DFT results

Crystal  System  Theory  Remark  Arrhenius activation energy of desorption of the gaseous product (250 °C) [eV]  Log10 of the rate constant of desorption of the gaseous product in s⁻¹ (250 °C)
a-SiO2 (4.1 OH/nm²)  reaction [C4H9O3P]H* + HfCl4 → [C4H9O3P]HfCl3* + HCl at a full inhibitor layer of butylphosphonic acid (bound by BuPO3H2 + OH* → PC4H10O3* + H2O; 3.4 per nm²), cell footprint 1.45 nm², gas pressure set to 10 Pa  transition-state theory on HSE06-D3(BJ)//r2SCAN+rVV10  not checked against measurements; a chelated product may be lower; one patch of a glass that a learned potential made; the separated products may be too high; the slab has a lower form; with estimated vibrations  0.33  12.2
amorphous Si3N4 with 4.3 NH2 and 4.3 NH per nm²  reaction NH2* + MeSO3H → O3SMe* + NH3 (MeSO3H = methanesulfonic acid), 1.16 nm² cell, gas at 10 Pa  transition-state theory on optB88-vdW//r2SCAN+rVV10  not checked against measurements; its edge-sharing tetrahedra may be unusually reactive; one patch of a glass that a learned potential made; the slab has a lower form  0.27  12.0
a-HfO2 (6.7 OH/nm²)  reaction OH* + ethanedithiol → C2H5S2* + H2O (ethanedithiol = 1,2-ethanedithiol), cell footprint 1.19 nm², gas pressure set to 10 Pa  transition-state theory on optB88-vdW//r2SCAN+rVV10  not checked against measurements; one patch of a glass that a learned potential made; the product isn't quite the equation's  0.41  12.7